Sn$_2$HfGeN$_4$ [Cm, #8]
functional: r²SCAN
lowest optical phonon at the zone centre (negative if imaginary): 86.47 cm⁻¹
mean electronic relative permittivity: 8.598
long-wavelength refractive index (mean over directions): 2.932

LaLu2In3 [P4/mmm]
functional: PBEsol
formation energy: -0.48 eV/atom

CdZrGeO$_5$ [C2/c, #15]
functional: HSE06
mean distance from the Zr site to its 6 nearest neighbours: 2.087 Å

AuIn [Pnma, #62]
functional: HSE06
formation energy: -0.23 eV/atom
experiment: AuIn (phase not stated): formation enthalpy = -10.8 kcal/mol, or -0.234 eV/atom (298.15 K)

NaCdAs [P-6m2]
functional: PBEsol
lowest optical phonon at the zone centre (negative if imaginary): 26.81 cm⁻¹

CsKPdI$_2$Cl$_2$ [P2/m, #10]
functional: PBEsol
computed band gap: 0.86 eV

trigonal YMn₂O₆ [P3̄1m, #162]
functional: HSE06
computed band gap: 0.00 eV

Be$_4$ZrTi [Immm, #71], biaxial ε$_∥$ = -1%, (001) plane
functional: r²SCAN
longest distance from Ti to its first shell of neighbours: 3.036 Å
strain normal to the (001) plane: 0.464 %

B3 MgSe
functional: MS1
computed smallest direct gap: 3.502 eV
experiment: band gap = 4.05 eV (zinc blende, 300 K)

MgBeZn$_2$O$_4$ [I$\bar{4}$2m, #121]
functional: r²SCAN
hole mass (harmonic mean over directions): 0.930 m_e

Ag$_2$CdGeSeSTe$_2$ [Cm, #8]
functional: HSE06
computed smallest direct gap: 0.578 eV

Cs2AuBr [Fm-3m]
functional: r²SCAN
lowest optical phonon at the zone centre (negative if imaginary): 47.80 cm⁻¹

CsLi$_2$P [R$\bar{3}$m, #166]
functional: PBEsol
bulk modulus: 23 GPa

Si$_4$C$_3$Ge [Pmm2, #25], biaxial ε$_∥$ = +2%, (001) plane
functional: PET-MAD-S 1.6 (machine-learned potential)
remark: without LO-TO splitting
highest zone-center phonon frequency: 761 cm-1

ScZrIr2 [Cmmm]
functional: MACE-MPA-0 (machine-learned potential)
remark: doubtful: it relaxed to a cell whose proportions differ from the given one's by over 8%
shear modulus (Hill average): 37.87 GPa
Young's modulus (Hill average): 105.8 GPa
Poisson's ratio (Hill average): 0.397
longitudinal speed of sound in a polycrystal: 4.239 km/s
transverse speed of sound in a polycrystal: 1.754 km/s
elastic Debye temperature: 227.3 K

Ba$_2$Pt$_2$Zn [R$\bar{3}$m, #166], constrained to the Ba$_2$Rh$_2$Zn lattice
functional: r2SCAN+rVV10
density of states within about 0.2 eV of the Fermi level: 0.505 states/eV per atom

Li$_2$SiS$_3$ [Cc, #9]
functional: HSE06
bulk modulus: 37 GPa

Ti$_5$Cu [Cmmm, #65]
functional: r²SCAN
lowest optical phonon at the zone centre (negative if imaginary): 122.5 cm⁻¹

Ti2Ge5C7 [R3m], -2.4% biaxial strain in the (0001) plane
functional: PBEsol
energy relative to the unstrained cell: 19.14 meV/atom
mean in-plane stress, positive in tension: -10.89 GPa

ZrRuPtZn [Pmmm, #47]
functional: SevenNet-l3i5 (machine-learned potential)
lowest optical phonon at the zone centre (negative if imaginary): 95.21 cm⁻¹

RuIn$_2$ [P4/mmm, #123]
functional: vdW-DF3-opt1
volume: 20.8 Å³/atom

FeCo$_3$Pt$_2$ [P2/m, #10]
functional: PBEsol
formation energy: -0.04 eV/atom

Sc$_2$NbGaC [P4/mmm, #123]
functional: BEEF-vdW
lowest optical phonon at the zone centre (negative if imaginary): 111.4 cm⁻¹

BeZnSe2 [I-42d]
functional: r²SCAN
volume: 19.8 Å³/atom